Within r2SCAN+D3(BJ)-ATM, the Ag_Zn defect in orthorhombic ZnGeN₂ (#33) (1 out of 8) is found to have a total spin moment per cell of 1 μ_B and a largest on-site spin moment of 0.257 μ_B.
Within r2SCAN, the Sb_Si defect in MgSiO₃ ilmenite (1 out of 8) is found to have a total spin moment per cell of 1 μ_B and a largest on-site spin moment of 0.149 μ_B.
The In_Pb defect in CsKCdPb (#40) (1 out of 8) was studied in vdW-DF2, where its total spin moment per cell equals 0.912 μ_B and its largest on-site spin moment equals 0.103 μ_B.
Within mBJ, the As_S defect in CsYbS₂ (#166) (1 out of 14) (remark: 4f moments left out) is found to have a total spin moment per cell of 1 μ_B and a largest on-site spin moment of 0.373 μ_B.
Within AM05, the Mn_V defect in TiVO₃ (#161) (1 out of 8) is found to have a total spin moment per cell of 2 μ_B and a largest on-site spin moment of 4.192 μ_B.
Within HLE17, In substituting for Sn in NiSnF6 (R-3) (1 in 4) is found to have a total spin moment per cell of 9 μ_B and a largest on-site spin moment of 1.870 μ_B.
Rb substituting for Ba (site 2 of 2) in BaTiO3 (C2221) (1 in 6) was studied in r2SCAN+D3(BJ)-ATM, where its total spin moment per cell equals 1 μ_B and its largest on-site spin moment equals 0.478 μ_B.
The V_Sr (q = 0) defect (site 2 of 2) in ordered Ba₀.₂₅Sr₀.₇₅S (#123) (cell size N_atoms = 32) was studied in LDA (remark: doubtful: the moment doesn't fit the electron count, so bands are partly filled on this k-mesh), where its total spin moment per cell equals 1.484 μ_B and its largest on-site spin moment equals 0.122 μ_B.
The Cd_La defect in monoclinic LaTaO₄ (#14) (1 out of 4) was studied in r2SCAN, where its total spin moment per cell equals 1 μ_B and its largest on-site spin moment equals 0.526 μ_B.
Within LDA, the V_Y (q = 0) defect in Y₂Fe₃Al (#166) (cell size N_atoms = 24) (remark: doubtful) is found to have a total spin moment per cell of 20.11 μ_B.
Within r2SCAN+rVV10, the Cu_W defect (4-fold site) in La₂W₃O₁₂ (#15) (1 out of 6) is found to have a total spin moment per cell of 1 μ_B and a largest on-site spin moment of 0.625 μ_B.
P substituting for Te (site 2 of 2) in WMo2Se2Te4 (P-6m2) (1 in 16) was studied in PBEsol (remark: doubtful), where its total spin moment per cell equals 0.000 μ_B and its largest on-site spin moment equals 0.000 μ_B.